First-principles data

Compound & System & Functional & Remark & Arrhenius E$_{a}$ for molecular desorption at 250 °C [eV] & lg(k$_{des}$/s⁻¹), molecular desorption, T = 150 °C & lg(k$_{des}$/s⁻¹), molecular desorption, T = 250 °C & lg(k$_{des}$/s⁻¹), molecular desorption, T = 350 °C & lg(k$_{des}$/s⁻¹), molecular desorption, T = 450 °C \\
\hline
amorphous HfO$_{2}$ bearing 6.7 fluorine atoms per square nanometer & Mo(CO)6 adsorbed, surface cell area 1.19 nm² & transition-state theory on ωB97M-V//r2SCAN+rVV10 & not checked against measurements; includes a rearrangement of the surface; one patch of a glass that a learned potential made; the slab has a lower form & 0.84 & 7.5 & 9.5 & 10.8 & 11.7 \\